DFT results

(100) HfF4 with one additional HfF4 unit, reaction Hf(HCOO)3* + F* + HCOOH(g) → Hf(HCOO)4* + HF(g) at the added Hf atom (originally bonded to 6 F), cell area 1.52 nm² / RPBE//r2SCAN+rVV10 (remark: not checked against measurements) / reaction energy of the ligand's uptake: 1.07 eV